DFT results

HSE06 gives Pb8 S5 Se1 Te2 [#10] a shortest S nearest-neighbour distance of 2.963 Å and a longest S bond length in the first coordination shell of 3.063 Å.
r2SCAN predicts that Ag1 Ni2 S4 [#10] has a shortest S nearest-neighbour distance of 2.182 Å and a longest S bond length in the first coordination shell of 2.779 Å.
HSE06 predicts that CaMgHg2Zn3S7 [Cm] has a shortest S nearest-neighbour distance of 2.329 Å and a longest S bond length in the first coordination shell of 2.703 Å.
HSE06 predicts that Cu4 Ge1 S8 Si1 Zn2 [#5] has a shortest S nearest-neighbour distance of 2.146 Å and a longest S bond length in the first coordination shell of 2.375 Å.
HSE06 predicts that Pb2Sn2HgS5 [Cm] has a shortest S nearest-neighbour distance of 2.372 Å and a longest S bond length in the first coordination shell of 3.145 Å.
r2SCAN gives Mn2 S4 Ti1 [#8] a shortest S nearest-neighbour distance of 2.403 Å and a longest S bond length in the first coordination shell of 2.665 Å.
HSE06+D3 predicts that Ga4 S1 Se1 Te2 [#6] has a shortest S nearest-neighbour distance of 2.344 Å and a longest S bond length in the first coordination shell of 2.401 Å.
r2SCAN+D3(BJ) predicts that Hf1 S2 Se2 Ta1 [#12] has a shortest S nearest-neighbour distance of 2.486 Å and a longest S bond length in the first coordination shell of 2.528 Å.